r²SCAN run on monoclinic Rb2PbGe2Te4 (space group C2/m) finished: ΔHf = -0.58 eV per atom
r2SCAN+rVV10 run on monoclinic TiCr2S6 (space group C2/m), +1.5% uniaxial strain along [010], other dimensions held finished: net spin moment = 0.50 μB per atom
PET-OMAD-S (machine-learned potential) run on Ti4C3Sn (space group R-3m) finished: cell volume per atom = 12.3 Å^3/atom
vdW-DF run on cubic MoF6 (space group Im-3m), at 6 GPa finished: wavenumber of the lowest-lying optical phonon at the Brillouin zone centre (negative if imaginary) = -135.3 cm⁻¹
HSE06+D3(BJ) run on hexagonal TlGaSeTe (space group P-6m2), -4.5% biaxial strain in the (0001) plane finished: calculated energy band gap = 0.00 eV
r²SCAN run on LaB4C4 (space group P-6m2), +2.4% biaxial strain in the (0001) plane finished: strain perpendicular to the (0001) plane = -0.608 %
r²SCAN run on Na4GaI5 (space group C2/m) finished: cell volume per atom = 34.2 Å^3/atom
WC run on rhombohedral Mg2Zn2S3Se (space group R3m) (remark: doubtful: it includes the strain energy of another functional's geometry) finished: ΔHf = -1.08 eV per atom
MS-PBEl run on trigonal TiAg4Cu5 (space group P3m1), on the lattice of CoAg4Cu5 finished: calculated energy band gap = 0.00 eV
LDA run on K2NiF4-type Ba2SnO4, -1% uniaxial strain along [110] finished: me* = 0.38 mₑ
GFN1-xTB (tight binding) run on SnGe8Si3 (space group P3m1) (remark: without LO-TO splitting) finished: highest phonon wavenumber at q = 0 (without LO–TO splitting) = 365 cm⁻¹
HSE run on AgCu2BiSe4 (space group I-42m) finished: ΔHf = -0.20 eV per atom
PBEsol+SOC run on tetragonal Np (space group P4/nmm), +1.2% biaxial strain in the (001) plane finished: calculated energy band gap = 0.00 eV [experiment: unstrained Np (β, P4/nmm): band gap 0 eV (metallic, no gap)]
GGA-PBEsol run on tetragonal RhCuAl3 (space group I4mm) finished: ΔHf = -0.50 eV per atom
SevenNet-0 (machine-learned potential) run on triclinic Li2HgGeS3Se (space group P1), P1 order with 50% unlike pairs finished: GH = 12.61 GPa, E_VRH = 33.00 GPa, highest zone-center phonon frequency of the computed cell = 384.2 cm⁻¹, total-energy difference E − E(ordered Cm) = 6.147 meV atom⁻¹, Voigt-Reuss-Hill Poisson ratio ν_VRH = 0.309, longitudinal sound velocity vl (polycrystalline) = 3.303 km s⁻¹
MACE-MPA-0 (machine-learned potential) run on tetragonal Ce2CuRuSi2 (space group P-4m2) finished: single-crystal elastic constant C44 = 9.82 GPa, Voigt-Reuss-Hill Poisson ratio ν_VRH = 0.349, longitudinal sound velocity vl (polycrystalline) = 3.662 km s⁻¹, S-wave velocity of the polycrystalline material = 1.761 km s⁻¹, Debye temperature ΘD from the average sound velocity = 219.4 K
GGA-PBEsol run on Al3Sc2In2N7 (space group I4/mmm) finished: calculated minimum vertical band gap = 0.687 eV
r²SCAN run on In2Al4As3P3 (space group P3m1), +1.5% biaxial strain in the (0001) plane, other dimensions held finished: hole conductivity effective mass (directional harmonic mean) = 0.288 mₑ, strain energy = 5.837 meV atom⁻¹, average in-plane stress (tensile positive) = 2.605 GPa
PET-OMat-S (machine-learned potential) run on trigonal GaAl2Sb3 (space group P3m1), P3m1 order with 33% unlike pairs finished: ΔHf = -0.14 eV per atom
mTASK run on tetragonal SrCa4Ag5 (space group P4/mmm), +1% biaxial strain in the (001) plane finished: density of states N(E) averaged over approximately EF ± 0.2 eV = 0.616 states/eV per atom
GGA-PBEsol run on tetragonal Ni12In2AlGa (space group I4/mmm), -2.4% biaxial strain in the (001) plane, other dimensions held finished: net spin moment = 0.16 μB per atom
MACE-MPA-0 (machine-learned potential) run on tetragonal CeMnNiGe2 (space group I-4m2) finished: cell volume per atom = 17.5 Å^3/atom
LDA run on 2H-YCuO2 (space group P63/mmc), -3% biaxial strain in the (0001) plane finished: me* = 0.65 mₑ
PET-MAD-S 1.6 (machine-learned potential) run on orthorhombic Nb5Sn (space group Cmmm) finished: GH = 39.23 GPa, E_VRH = 107.9 GPa, Voigt-Reuss-Hill Poisson ratio ν_VRH = 0.375, longitudinal sound velocity vl (polycrystalline) = 4.755 km s⁻¹, S-wave velocity of the polycrystalline material = 2.127 km s⁻¹, Debye temperature ΘD from the average sound velocity = 269.6 K
HSE06+D3(BJ) run on orthorhombic CSe2 (space group Cmce) finished: calculated energy band gap = 2.64 eV
rev-vdW-DF2 run on Cu3Sn4GeO8 (space group Pm), at 3 GPa finished: cell volume per atom = 14.4 Å^3/atom
HSE run on BaSrHf2O6 (space group R3m) finished: calculated energy band gap = 5.23 eV
HSE run on Co3Ag4Cu5 (space group P3m1) finished: cell volume per atom = 14.3 Å^3/atom
HSE run on orthorhombic K2PdTe2 (space group Cmc21) finished: onset energy of strong light absorption (abs. coeff. 10/μm) = 2.151 eV, refractive index at 589 nm = 3.675, refractive index at 193 nm = 1.609, extinction coefficient at 193 nm = 1.341
PET-OMat-S (machine-learned potential) run on trigonal Zr3NbAl2C2 (space group P3m1) finished: single-crystal elastic constant C44 = 91.33 GPa, Voigt-Reuss-Hill Poisson ratio ν_VRH = 0.218, longitudinal sound velocity vl (polycrystalline) = 6.705 km s⁻¹, S-wave velocity of the polycrystalline material = 4.026 km s⁻¹, Debye temperature ΘD from the average sound velocity = 518.9 K
MACE-MPA-0 (machine-learned potential) run on orthorhombic VAu2 (space group Cmcm), +1.2% biaxial strain in the (010) plane (remark: doubtful) finished: strain energy = 4.055 meV atom⁻¹, average in-plane stress (tensile positive) = 3.144 GPa
r²SCAN run on BaMn2Sn2 (space group I4/mmm) finished: density of states N(E) averaged over approximately EF ± 0.2 eV = 0.221 states/eV per atom, highest spin moment of any atom = 4.099 Bohr magnetons